Calculated properties

HSE06 ΔSCF on r²SCAN+rVV10 geometries run on Si(100)-(2×1), with one Cl on each dimer atom, I atom (in H2ISi; bonded to Si) of reacted SiH2I2 (split into ClH2ISi (with Cl from the slab, with no bond to the surface) and I (on Si)), coverage 0.85 per nm² (remark: not checked against measurements; other products may be lower) finished: ΔBE(I 3d5/2) vs. I bonded to Si in SiH₂I₂(g) = -0.73 eV
RPBE ΔSCF on r²SCAN+rVV10 geometries run on clean Ir(111), I atom (bonded to Si, and to Ir of the surface; one of 2 alike) of intact adsorbed SiH2I2, coverage 0.98 × 10¹⁴ cm⁻² (remark: not checked against measurements; at best metastable, as a reacted form is lower) finished: ΔBE(I 3d5/2) vs. I bonded to Si in SiH₂I₂(g) (adsorbate-free surface work function Φ added) = -0.75 eV